RPBE//rev-vdW-DF2 gives the reaction CH3C(CH)(O)C(CH)CH2* → CH3C(O)C(CH)CH2* + CH* on Ru(10-11) (remark: not checked against measurements) a reaction energy E_rxn, non-interacting separate adsorbates of -1.42 eV. r2SCAN+rVV10//rev-vdW-DF2 gives the reaction cyclo[CCCHCHCHCH]* → CHCHCHCHCC* on Mo(111) (remark: not checked against measurements) a reaction energy E_rxn, non-interacting separate adsorbates of -0.32 eV. optB88-vdW//r2SCAN+rVV10 predicts that the reaction O-H* + Hf(MeCp)2Me(OMe) → O-Hf(MeCp)2Me* + MeOH (Hf(MeCp)2Me(OMe) = methoxo(methyl)bis(methylcyclopentadienyl)hafnium) on methylated amorphous SiO2 (a model of SiOCH), with 2.8 Si-CH3 and 1.4 OH per nm² (1.45 nm² cell) (remark: not checked against measurements; one patch of a glass that a learned potential made; the slab may have a lower form) has a reaction energy from the separated reactants to the adsorbed products of -0.97 eV, an overall reaction energy, separated reactants to separated products of -0.70 eV, an overall reaction energy, separated reactants to separated products (annealed surface) of -1.03 eV and an energy required to desorb the gaseous product of 0.27 eV. ωB97M-V//r2SCAN+rVV10 predicts that the reaction TiCl4 → TiCl3* + Cl* on a-HfO₂ (6.7 OH/nm²) (simulation cell cross-section 1.19 nm²) (remark: not checked against measurements; one patch of a glass that a learned potential made; other bonds change too) has a reaction energy from the separated reactants to the adsorbed products of -1.93 eV. r2SCAN+rVV10 gives the etch step (*Ge)(*Si)(*SiH)SiH + H(g) → (*Si)(*SiH)SiH2 + *Ge• (H• breaking the Si-Ge back bond, from the Si side; Ge in place of one of the site's Si neighbours) on Si(100)(2×1)-H, one H atop each dimer atom (1.18 nm^2 surface supercell) (remark: not checked against measurements) an energy change from the separated reactants to the product of -1.13 eV. RPBE//r2SCAN+rVV10 predicts that the reaction O-AlMe2* + H2O → O-AlMe(OH)* + CH4 (co-reactant's ligand exchange; following O-H* + AlMe3 → O-AlMe2* + CH4; the grafted Al is bonded to one O and one OH of the surface) on a-InGaZnO₄ with 6.9 OH/nm² (periodic surface cell, 1.16 nm²) (remark: not checked against measurements; one patch of a glass that a learned potential made; other bonds change too) has a reaction energy ΔE, separated reactants → separated products of -0.28 eV, a reaction energy to the adsorbed product state, referenced to the separated reactants, before desorption of -0.19 eV and an energy of desorption of the gaseous product of -0.09 eV. optB88-vdW//rev-vdW-DF2 gives CH₃O(ads) → HCHO(ads) + H(ads) on Si-terminated NiSi₂(111) (remark: not checked against measurements) a reaction energy E_rxn, non-interacting separate adsorbates of 0.69 eV. HSE06-D3(BJ)//r2SCAN+rVV10 predicts that the reaction [C2H2N3]* + Mo(CO)6 → [C2H2N3]Mo(CO)5* + CO at a full inhibitor layer of 1,2,4-triazole (bound by triazole + OH* → C2H2N3* + H2O; 2.7 per nm²), less one molecule per cell, on amorphous Al2O3 with 7.2 OH per nm² (1.11 nm² cell) (remark: not checked against measurements; one patch of a glass that a learned potential made; the separated products may be too high; the slab has a lower form) has an overall reaction energy, separated reactants to separated products of 0.12 eV. RPBE//rev-vdW-DF2 gives the reaction Hhfac* → hfac* + H* on Rh(111) (Hhfac: hexafluoroacetylacetone (enol), hfac: hexafluoroacetylacetonate) (remark: not checked against measurements) a reaction energy E_rxn, non-interacting separate adsorbates of -0.01 eV. rev-vdW-DF2 predicts that CHCHCHCHCHC* decomposition to CHCHCHCHC* + CH* on an Al-terminated γ-TiAl(110) slab (remark: not checked against measurements) has a reaction energy E_rxn, non-interacting separate adsorbates of -0.81 eV. optB88-vdW//r2SCAN+rVV10 predicts that the reaction Hf(OtBu)4 → Hf(OtBu)3* + OtBu* (Hf(OtBu)4 = tetrakis(tert-butoxo)hafnium) at a full inhibitor layer of ethanol (bound by EtOH → C2H5O* + ½ H2; 6.7 per nm²), less one molecule per cell, on clean tungsten (110) surface (simulation cell cross-section 1.48 nm²) (remark: not checked against measurements; a product has no bond to the surface, and might desorb; includes a rearrangement of the surface; the inhibitors move aside, over an unknown barrier; the reference layer relaxed to a lower form) has a reaction energy from the separated reactants to the adsorbed products of 0.55 eV. r2SCAN+rVV10 predicts that the reaction OH* + aniline → NHPh* + H2O on β-Si3N4(0001) with 6.0 OH and 6.0 NH per nm² (1.50 nm² cell) (remark: not checked against measurements; the slab has a lower form) has a reaction energy from the separated reactants to the adsorbed products of 0.32 eV, an overall reaction energy, separated reactants to separated products of 0.86 eV, an overall reaction energy, separated reactants to separated products (annealed surface) of 0.45 eV and an energy required to desorb the gaseous product of 0.53 eV. optB88-vdW//rev-vdW-DF2 predicts that the elementary step Al(C₂H₅)Cl* → Al(C₂H₅)* + Cl* at the Al/Rh-terminated (110) surface of RhAl (remark: this method puts whole depositions too far uphill) has a reaction energy E_rxn, non-interacting separate adsorbates of 0.05 eV. rev-vdW-DF2 predicts that the reaction Co(C2H5)Cl* → Co(C2H4)Cl* + H* on Al/Co-terminated CoAl(110) (remark: this method puts whole depositions too far uphill; the program warned about an electronic state) has a reaction energy E_rxn, non-interacting separate adsorbates of -0.70 eV. rev-vdW-DF2 predicts that the reaction Ir(acac)* → Ir* + acac* on Al/Ir-terminated IrAl(110) (acac: acetylacetonate) (remark: this method puts whole depositions too far uphill) has a reaction energy E_rxn, non-interacting separate adsorbates of 0.07 eV. rev-vdW-DF2 predicts that CF₃C(O)₂CHC(O)CF(O)O(a) → CF₃C(O)₂CHCO(a) + OCFO(a) on the copper (111) surface (remark: not checked against measurements) has a reaction energy E_rxn, non-interacting separate adsorbates of -1.02 eV.